Crystal, Symmetry, System, Functional, Workfunction [eV]
FeNiP, "P-62m, #189", "(11-21) facet, NiP-terminated, with Fe beneath", r²SCAN, 4.73